First-principles data

formula, symmetry, system, method, remark, result
2H-tungsten(IV) selenide, -, "pair made of a H interstitial and a Re dopant on a W site, 2H polytype, at the measured lattice, charge 0, C2v symmetry, local vibrational mode: the 2nd highest of 3", r²SCAN, -, harmonic wavenumber 1300 cm-1; harmonic wavenumber (D in place of the defect's H) 922 cm-1
amorphous InGaZnO4 with 6.9 OH per nm², -, "band of the umbrella of CH3 bonded to C (2 modes per cell) at the reacting site before the step O-AlMe(OiPr)* + H2O → O-Al(OH)(OiPr)* + CH4 (earlier: AlMe2(OiPr) monomer binds at O-H and loses Me as CH4), 1.2 nm² cell", r²SCAN+rVV10, "such values missed their lab check in r2SCAN+rVV10; one small patch, and a learned potential made the glass", harmonic wavenumber (intensity-weighted mean) 1390 cm-1
α-cristobalite SiO2(101) with a single-silanol density of 4.9 nm⁻², -, "band of the bend of OH bonded to Hf and Si (the lower in wavenumber of 2 such; one mode per cell) at the reacting site before the step Hf-O-H* + ZnEt2 → Hf-O-ZnEt* + C2H6 (earlier: HfCl4 binds at O-H and loses Cl as HCl, then H2O replaces the grafted group's Cl with OH, releasing HCl (three times)), cell area 1.6 nm²", rev-vdW-DF2, "such values missed their lab check in r2SCAN+rVV10; less sure, as it couples to atoms that were held", harmonic wavenumber 498 cm-1
"Si0.5Ge0.5(100) with OH bonded to each dimer's Si and H bonded to its Ge, alternating from side to side along the dimer row", -, "band of the bend of GeH bonded to Ge and two Si (2 modes per cell) at the reacting site before the step O-H* + Hf(NMe2)4 → O-Hf(NMe2)3* + HNMe2, cell area 1.2 nm²", PBEsol, one random arrangement of the alloy, harmonic wavenumber (intensity-weighted mean) 534 cm-1
bare Mo(110), -, "band of the antisymmetric C-H stretch of CH3 bonded to Pt (2 modes per cell) at the reacting site after the step Pt(MeCp)Me3 → Pt(MeCp)Me2* + Me*, 1.1 nm² cell", PBEsol, "such values missed their lab check in r2SCAN+rVV10; other bonds also changed, which the equation doesn't show; the product may have lower forms", harmonic wavenumber (intensity-weighted mean) 3031 cm-1
adsorbate-free Ru(0001), -, "band of the symmetric C-H stretch of CH3 bonded to In (2 modes per cell) at the reacting site after the step InMe3 → InMe2* + Me*, cell area 1.0 nm²", PBEsol, such values missed their lab check in r2SCAN+rVV10; the product may have lower forms, harmonic wavenumber (intensity-weighted mean) 2951 cm-1
β-Si3N4(0001) with surface densities of 6.0 nm⁻² for NH2 and 6.0 nm⁻² for NH, -, "band of the Si-N stretch of NH2 bonded to Si (2 modes per cell) at the reacting site after the step N-H* + HfCp(NMe2)3 → N-Hf(C5H5)(NMe2)2* + HNMe2, cell area 1.5 nm²", r²SCAN+rVV10, such values missed their lab check in r2SCAN+rVV10; the product may have lower forms, harmonic wavenumber (intensity-weighted mean) 849 cm-1; harmonic wavenumber with D in place of H 811 cm-1
α-quartz GeO2, P3121, "P on Ge's site next to a vacancy of O, charge -1, C1 symmetry, local vibrational mode: the 7th highest of 7, in a phonon gap", r²SCAN, "its lab check passed, but had no case like this", harmonic wavenumber 356 cm-1
o-hafnium(IV) oxide, No. 29, "pair made of a Ta dopant on a Hf site and a Si dopant on a Hf site, charge +1, C1 symmetry, local vibrational mode: the 3rd highest of 3", PBEsol at r²SCAN's lattice, "its lab check passed, but had no case like this; the structure may be metastable in r2SCAN; may lie within the host's longitudinal optical band", harmonic wavenumber 767 cm-1
bare Ir(111), -, "band of the symmetric C-H stretch of CH2 bonded to C and Ir (mixed with the antisymmetric C-H stretch of CH3 bonded to C; one mode per cell) at the reacting site after the step ZnEt2 → ZnEt* + Et*, 1.0 nm² cell", PBEsol, such values missed their lab check in r2SCAN+rVV10; the product may have lower forms, harmonic wavenumber 2936 cm-1
4H-carborundum, -, "pair made of an O interstitial and a Sc dopant on a Si site, 4H polytype, charge 0, Cs symmetry, local vibrational mode: the 2nd highest of 2, mostly of atoms other than the defect's O", RPBE at r²SCAN's lattice, may lie within the host's longitudinal optical band, harmonic wavenumber 975 cm-1
bare Si(001) slab with the (2×1) reconstruction, -, "band of the Si-Ge stretch of GeH2 bonded to C and Si (mixed with the motion of the slab's own bonds; rock of GeH2 bonded to C and Si; one mode per cell) at the reacting site after the step GeH3CH3(g) → GeH2CH3* + H* (at the two atoms of one dimer (bare Si and bare Si)), cell area 2.4 nm²", r²SCAN+rVV10, "the product may have lower forms; less sure, as it couples to atoms that were held", harmonic wavenumber 403 cm-1
hydroxylated hexagonal La2O3(0001) surface with 10.0 OH/nm², -, "band of the O-H stretch of weakly hydrogen-bonded OH bonded to three La (the higher in wavenumber of 2 such; 2 modes per cell) at the reacting site after the step O-H* + HfCl4 → O-HfCl3* + HCl, cell area 1.2 nm²", r²SCAN+rVV10, such values missed their lab check in r2SCAN+rVV10; one of several forms of this termination; the product may have lower forms, harmonic wavenumber (intensity-weighted mean) 3766 cm-1; harmonic wavenumber with D in place of H 2741 cm-1
bixbyite diindium trioxide, -, "pair made of a Si dopant on an In site and a Ga dopant on an In site, charge +1, C1 symmetry, local vibrational mode: the 3rd highest of 4 found about its light atoms", PBEsol at r²SCAN's lattice, "its lab check passed, but had no case like this", harmonic wavenumber 698 cm-1
cubic zinc monosulfide, -, "pair made of a Na dopant on a Zn site and an Al dopant on a Zn site, charge 0, Cs symmetry, local vibrational mode: the 5th highest of 5 found about its light atoms, mostly of atoms other than the defect's Al, in a phonon gap", r²SCAN, "its lab check passed, but had no case like this; the defect has a further local mode, which wasn't calculated", harmonic wavenumber 263 cm-1
zinc-blende AlAs, F-43m, "O on As's site next to interstitial H, charge +2, Cs symmetry, local vibrational mode: the 3rd highest of 7, a bend or wag of H across its bond to O", HSE06 at r²SCAN's lattice, -, "harmonic wavenumber (64-site cell, one k-point) 579 cm-1"
"fluorinated rutile TiO2(110), with 5.2 terminal F and 5.2 bridging F per nm²", -, "band of the Ti-F stretch of F bonded to Ti (one mode per cell), cell area 1.1 nm²", r²SCAN+rVV10, such values missed their lab check in r2SCAN+rVV10; one of several forms of this termination, harmonic wavenumber 771 cm-1
gallium mononitride, -, "pair made of a N interstitial and a Sn dopant on a Ga site, charge 0, C1 but nearly Cs symmetry, local vibrational mode: the 2nd highest of 4", r²SCAN, -, harmonic wavenumber 791 cm-1; harmonic wavenumber (¹⁵N in place of ¹⁴N at the defect's N) 782 cm-1; harmonic wavenumber (¹⁵N in place of ¹⁴N at an N 1.57 Å from the defect's N) 780 cm-1
hydroxylated α-Al2O3(0001) (15.3 bridging OH/nm²), -, "loss peak (mostly the umbrella of CH3 bonded to Si) in the infrared difference spectrum (after less before, reacting groups only, field normal to the surface, 20 cm-1 line width) of the step O-SiMe3* + ZnEt2 → O-ZnEt* + SiMe3Et (earlier: SiMe3(NMe2) binds at O-H and loses NMe2 as HNMe2), cell area 1.4 nm²", r²SCAN+rVV10, such values missed their lab check in r2SCAN+rVV10; the product may have lower forms, harmonic wavenumber 1257 cm-1
wurtzite ZnO, P63mc, "Al on Zn's site, charge +1, C3v symmetry, local vibrational mode: the highest of 5, 2-fold degenerate", HSE06 at r²SCAN's lattice, "its lab check passed, but had no case like this", harmonic wavenumber 699 cm-1
diamond-cubic Ge, Fd-3m, "C on Ge's site next to N on Ge's site, at the measured lattice, charge -1, C3v symmetry, local vibrational mode: the 2nd highest of 3, 2-fold degenerate", RPBE, the cell may be too small, "harmonic wavenumber (64-site cell, one k-point) 565 cm-1"
diamond (carbon), -, "pair made of a H interstitial and a substitutional S dopant, charge +1, C3v symmetry, local vibrational mode: the 2nd highest of 2, a bend or wag of H across its bond to S, 2-fold degenerate", HSE06 at r²SCAN's lattice, -, harmonic wavenumber 1999 cm-1
clean Si0.75Ge0.25(001)-2×1, -, "band of the Si-H stretch of SiH bonded to three Si (one mode per cell) at the reacting site after the step PH3(g) → PH2* + H* (at the two atoms of one dimer (bare Si and bare Si)), cell area 2.4 nm²", r²SCAN+rVV10, the product may have lower forms, harmonic wavenumber 2163 cm-1; anharmonic wavenumber (Morse estimate) 2083 cm-1; harmonic wavenumber with D in place of H 1556 cm-1
gallium monoarsenide, -, "pair made of a H interstitial and an O dopant on an As site, charge +2, Cs symmetry, local vibrational mode: the 2nd highest of 5, a bend or wag of H across its bond to O", RPBE at r²SCAN's lattice, -, "harmonic wavenumber (64-site cell, one k-point) 949 cm-1"